Simulation summary

We ran r2SCAN+rVV10 on the point defect V_Se[0] (site 1 of 4) in Mo₂NbSe₈W (#44) (calculated in a cell of 24 atoms) and found that its mean outward displacement of first-shell atoms from the defect site is -0.121 Å and its maximum change in position of a host atom is 0.157 Å. When the point defect V_C[0] in CSi₅ (#164) (calculated in a cell of 36 atoms) is calculated with DFT-r2SCAN, the mean outward displacement of first-shell atoms from the defect site is -0.174 Å and the maximum change in position of a host atom is 1.165 Å. When a neutral W-on-Ta antisite in TaW2Mo3 (P4/mmm) (24-atom cell) is calculated with DFT-r2SCAN, the mean outward displacement of first-shell atoms from the defect site is -0.017 Å and the maximum change in position of a host atom is 0.018 Å. When the point defect V_Al[0] (site 2 of 4) in ordered Ga₀.₁₂₅Al₀.₈₇₅P (#111) (calculated in a cell of 64 atoms) is calculated with DFT-HSE06, the mean outward displacement of first-shell atoms from the defect site is 0.001 Å and the maximum change in position of a host atom is 0.029 Å. We ran DFT-r2SCAN on the point defect V_Nb[0] (site 1 of 3) in CMo₅N₇Nb₃ (#6) (calculated in a cell of 32 atoms) and found that its mean outward displacement of first-shell atoms from the defect site is 0.010 Å and its maximum change in position of a host atom is 0.132 Å. We ran DFT-r2SCAN on the point defect V_As[0] in AsGa₃P₂ (#186) (calculated in a cell of 36 atoms) and found that its mean outward displacement of first-shell atoms from the defect site is -0.229 Å and its maximum change in position of a host atom is 0.395 Å. We ran DFT-r2SCAN on the point defect V_Ga[0] (6-fold site) in ordered Mg₀.₅Zn₀.₅Ga₂O₄ (#12) (calculated in a cell of 28 atoms) and found that its mean outward displacement of first-shell atoms from the defect site is 0.194 Å and its maximum change in position of a host atom is 0.335 Å. When the point defect Vac_Pd[0] (next to 5 Ge, 3 Ni, 4 Pd and 1 V) in Ge₄Ni₃Pd₄V (#38) (calculated in a cell of 36 atoms) is calculated with DFT-PBEsol, the mean outward displacement of first-shell atoms from the defect site is -0.030 Å and the maximum change in position of a host atom is 0.233 Å. When a neutral Sn vacancy in SnClI (Pnma) (24-atom cell) is calculated with r2SCAN+rVV10, the mean outward displacement of first-shell atoms from the defect site is 0.046 Å and the maximum change in position of a host atom is 1.007 Å. When the point defect V_Ni[0] in Fe₂NiPd₉ (#123) (calculated in a cell of 48 atoms) is calculated with DFT-r2SCAN, the mean outward displacement of first-shell atoms from the defect site is -0.001 Å and the maximum change in position of a host atom is 0.050 Å. When a neutral Ta-on-Cu antisite in TaAu2Cu (P4/mmm) (32-atom cell) is calculated with DFT-r2SCAN, the mean outward displacement of first-shell atoms from the defect site is 0.011 Å and the maximum change in position of a host atom is 0.035 Å. We ran DFT-r2SCAN on the point defect Se_P[0] in La₈P₃Se₅ (#166) (calculated in a cell of 32 atoms) and found that its mean outward displacement of first-shell atoms from the defect site is 0.076 Å and its maximum change in position of a host atom is 0.081 Å. When the point defect V_As[0] in As₂CaCu₆ (#123) (calculated in a cell of 36 atoms) is calculated with DFT-r2SCAN, the mean outward displacement of first-shell atoms from the defect site is -0.058 Å and the maximum change in position of a host atom is 0.239 Å. We ran r2SCAN+D3(BJ) on the point defect S_Se[0] (next to 3 W) in S₂Se₂TaW (#156) (calculated in a cell of 24 atoms) and found that its mean outward displacement of first-shell atoms from the defect site is -0.024 Å and its maximum change in position of a host atom is 0.025 Å. When the point defect V_Ga[0] in ordered Ga₀.₅Al₀.₅Bi (#160) (calculated in a cell of 28 atoms) is calculated with DFT-r2SCAN, the mean outward displacement of first-shell atoms from the defect site is -0.317 Å and the maximum change in position of a host atom is 0.332 Å. We ran DFT-r2SCAN on the point defect Si_Nb[0] (site 1 of 3) in CNb₁₀Si₆ (#162) (calculated in a cell of 34 atoms) and found that its mean outward displacement of first-shell atoms from the defect site is -0.044 Å and its maximum change in position of a host atom is 0.141 Å. When a neutral Ni-on-Rh antisite in Rh4Ni (I4/m) (30-atom cell) is calculated with DFT-r2SCAN, the mean outward displacement of first-shell atoms from the defect site is -0.021 Å and the maximum change in position of a host atom is 0.036 Å. We ran DFT-PBEsol on the point defect Al_P[0] (site 5 of 7) in Al₅GaInP₇ (#160) (calculated in a cell of 42 atoms) and found that its mean outward displacement of first-shell atoms from the defect site is 0.147 Å and its maximum change in position of a host atom is 0.159 Å. When a neutral Ge vacancy (next to 1 C) in Ge2Si2C (Cm) (50-atom cell) is calculated with DFT-r2SCAN (remark: doubtful: the result may have an error that comes from the set-up or the analysis), the mean outward displacement of first-shell atoms from the defect site is 0.212 Å. We ran DFT-r2SCAN on the point defect Ti_Ir[0] in IrMgRhTi (#216) (calculated in a cell of 32 atoms) and found that its mean outward displacement of first-shell atoms from the defect site is 0.073 Å and its maximum change in position of a host atom is 0.079 Å. We ran DFT-r2SCAN on the point defect V_Sn[0] (site 5 of 5) in ordered Sn₀.₃₁₂₅Ge₀.₁₂₅Si₀.₅₆₂₅ (#1) (calculated in a cell of 32 atoms) and found that its mean outward displacement of first-shell atoms from the defect site is -0.304 Å and its maximum change in position of a host atom is 1.050 Å. When the point defect Sb_Ga[0] (site 1 of 3) in As₄Ga₃In₃Sb₂ (#25) (calculated in a cell of 24 atoms) is calculated with DFT-r2SCAN, the mean outward displacement of first-shell atoms from the defect site is 0.240 Å and the maximum change in position of a host atom is 0.248 Å. We ran DFT-PBEsol on the point defect V_Cr[0] in CrPdPt₂ (#123) (calculated in a cell of 32 atoms) and found that its mean outward displacement of first-shell atoms from the defect site is -0.008 Å and its maximum change in position of a host atom is 0.035 Å. When the point defect V_Mo[0] (site 4 of 5) in Mo₁₂PtSi₃ (#47) (calculated in a cell of 32 atoms) is calculated with DFT-r2SCAN, the mean outward displacement of first-shell atoms from the defect site is -0.030 Å and the maximum change in position of a host atom is 0.191 Å.